tetragonal strontium bismuth tantalate / DFT (r2SCAN) / theoretical E_g^dir (with SOC): 2.67 eV [experiment: SrBi2Ta2O9 (Cmc21): band gap 3.94 eV (photoconductivity)]